Calculated properties

compound, symmetry, case, method, remark, average nearest-neighbor outward relaxation at the defect site [Å], maximum change in position of a host atom [Å]
MnFe2Co8Ni, Cmm2, "neutral cobalt-site vacancy (VCo) (next to 11 Co and 1 Ni), 36 atoms/cell", r2SCAN, "doubtful: the cells may differ in a second way, such as a distortion that only some of them made, so their differences needn't come from the stated change", -0.042, 0.233
Y3Pd3Ag2, P63/mcm, "neutral silver-on-yttrium antisite defect (AgY), 32 atoms/cell", r2SCAN, -, -0.177, 0.304
K2TiFeO6, P4mm, "neutral oxygen-site vacancy (VO) (next to 1 Ti), 40 atoms/cell", r2SCAN, -, 1.222, 1.222
Tl3BO3 (thallium(I) orthoborate), P63/m, "neutral boron-site vacancy (VB), 28 atoms/cell", r2SCAN, -, 0.528, 1.011
Rb2LiRhH6, P-3m1, "neutral Rh vacancy, 60-atom cell", r2SCAN, -, 0.106, 0.202
ordered HfS1.5Se0.5, P3m1, "neutral sulfur-site vacancy (VS) (site 3 of 3), 24 atoms/cell", r2SCAN+D3(BJ), -, 0.075, 0.075
Mg2Pt4AlSi3, P-4m2, "neutral Pt vacancy (site 1 of 3), 40-atom cell", r2SCAN, -, -0.060, 0.114
IrIn5, I4/mcm, "neutral indium-site vacancy (VIn) (9-fold site), 24 atoms/cell", r2SCAN, -, -0.169, 1.428
ordered Ba0.2Ca0.8Te, C2/m, "neutral calcium-site vacancy (VCa) (site 2 of 2), 30 atoms/cell", r2SCAN, -, 0.074, 0.153
Hf3TaNi2, Fmm2, "neutral hafnium-site vacancy (VHf) (next to 7 Hf, 4 Ni and 4 Ta), 36 atoms/cell", r2SCAN, -, -0.116, 1.411
VNiP, P-62m, "neutral vanadium-on-phosphorus antisite defect (9-fold site), 27 atoms/cell", r2SCAN, -, 0.034, 0.080
MgZn5SSe5, Pm, "neutral magnesium-on-zinc antisite defect (MgZn) (site 4 of 5), 24 atoms/cell", HSE06, -, 0.064, 0.089
YbNi4P2, P42/mnm, "neutral nickel-site vacancy (VNi), 28 atoms/cell", r2SCAN, -, -0.004, 0.073
InAl3As3Sb, R3m, "neutral As-on-Sb antisite, 32-atom cell", r2SCAN, -, -0.130, 0.136
Zr2Sn3S5Se5, P3m1, "neutral selenium-site vacancy (VSe) (site 1 of 5), 45 atoms/cell", r2SCAN+D3(BJ), -, 0.056, 0.561
ZnFePO5, P-1, "neutral iron-site vacancy (VFe) (site 1 of 2), 32 atoms/cell", r2SCAN, -, 0.203, 1.026
Sc2ZrIr9, P4/mmm, "neutral iridium-site vacancy (VIr) (site 3 of 4), 24 atoms/cell", r2SCAN, -, -0.015, 0.040
Sr5IrSnN2, P4/mmm, "neutral nitrogen-site vacancy (VN), 36 atoms/cell", r2SCAN, not the ground state, -0.051, 0.085
CrCoB, Fmmm, "neutral Cr vacancy, 36-atom cell", PBEsol, -, -0.034, 0.160
AlPSe3, C2/m, "neutral selenium-on-phosphorus antisite defect (SeP), 30 atoms/cell", r2SCAN+D3(BJ), -, 0.060, 0.490
SrPbCdO2Cl2, Cm, "neutral strontium-site vacancy (VSr), 28 atoms/cell", r2SCAN, -, 0.217, 0.260
PbSi2, P3m1, "neutral Si vacancy (site 1 of 8), 36-atom cell", PBEsol, -, -0.323, 0.951
AuSbS2, P-1, "neutral sulfur-site vacancy (VS) (3-fold site), 32 atoms/cell", PBEsol, -, -0.124, 1.216
Ca2AgAl7, P4mm, "neutral silver-site vacancy (VAg), 40 atoms/cell", r2SCAN, -, -0.082, 0.090